DFT results

We ran r2SCAN+U on the barium magnesium chromium oxide Ba2MgCrO6 (space group Fm-3m) and found that its heat of formation is -2.6 eV/atom. When Cs2GeTe3 (space group C2/m) is calculated with r2SCAN meta-GGA, the heat of formation is -0.8 eV/atom. When Al2Mo2O8(AsO4) (space group C2/c) is calculated with r2SCAN+U, the heat of formation is -2.1 eV/atom. When the lanthanum nickel palladium phosphide LaNiPdP2 (space group P4/nmm) is calculated with r2SCAN meta-GGA, the heat of formation is -1.1 eV/atom. We ran r2SCAN meta-GGA on the barium manganese oxide BaMn4O8 (space group I4/m) and found that its heat of formation is -2.2 eV/atom. When Na3ScF6 (sodium hexafluoroscandate) (space group R-3) is calculated with r2SCAN+rVV10, the heat of formation is -3.5 eV/atom. We ran r2SCAN+U on Mo7(PO4)6 (space group P-1) and found that its heat of formation is -2.2 eV/atom. When CsCu3Co4Ge2O12 (space group Amm2) is calculated with r2SCAN+U, the heat of formation is -1.4 eV/atom. We ran r2SCAN meta-GGA on the scandium hafnium nitride Sc2HfN3 (space group P-3m1) and found that its heat of formation is -2.1 eV/atom. When intermetallic Ni3Pt2Ag2 (space group R-3m) is calculated with r2SCAN+rVV10, the heat of formation is 0.0 eV/atom. We ran optB88-vdW on Ag2VO3(OH) (space group P21) and found that its heat of formation is -1.4 eV/atom. When LiGdSiO4 (space group Pnma) is calculated with r2SCAN meta-GGA, the heat of formation is -3.2 eV/atom.